Compound	Symmetry	Case	Method	Remark	Result
bare RuAl(110)	-	F atom (bonded to Al and Ru of the surface) of adsorbed atomic F, coverage 1.00 per nm²	PBEsol ΔSCF on r2SCAN+rVV10 geometries	not checked against measurements	chemical shift of the fluorine 1s binding energy relative to fluorine bonded to hydrogen in HF vapour, corrected by adding the work function of the adsorbate-free surface -5.21 eV
c-In$_2$O$_3$	-	F–F defect pair (F$_{i}$–F$_{O}$), charge 0, atom: F with 3 In at 2.11 to 2.27 Å, 1 F at 2.38 Å and 2 O at 2.63 to 2.70 Å, part of the defect	r2SCAN ΔSCF	such values missed their lab check, which had only other elements	F 1s core-level shift with respect to F_O in the +1 charge state -0.74 eV; initial-state contribution to the F 1s core-level shift relative to substitutional F on the O site in charge state +1 -0.95 eV; core-hole screening contribution to the F 1s binding-energy shift with respect to substitutional F_O with charge +1 0.21 eV
InGaZnO4	P2/m	interstitial F next to interstitial F, Ga and Zn ordered in rows, charge 0, on the O site with 2 Ga at 1.89 to 1.90 Å and 2 Zn at 1.99 to 2.34 Å, atom: F with 2 Ga at 1.92 to 1.94 Å, 1 Zn at 2.30 Å, 1 F at 2.42 Å and 4 O at 2.43 to 2.47 Å, part of the defect	PBEsol ΔSCF on r2SCAN geometries	such values missed their lab check, which had only other elements	F 1s core-level shift with respect to F_O in the +1 charge state -1.08 eV
low-cristobalite SiO$_2$ (101) facet terminated by single silanols at 4.9/nm²	-	F atom (in C2H5F4W; bonded to W) of the adsorbed product of the step O-WF5* + BEt3 → O-WEtF4* + BEt2F (earlier: WF6 binds at O-H and loses F as HF), coverage 0.61 per nm²	r2SCAN ΔSCF on r2SCAN+rVV10 geometries	not checked against measurements; the product may have lower forms; less sure, as electrons probably drifted into a level that the hole pulls down	F 1s CLS vs. W-bonded F in gas-phase WF$_6$ -1.43 eV; final-state component ΔE$_{final}$ of the F 1s shift from F bonded to W in WF$_6$ gas -0.96 eV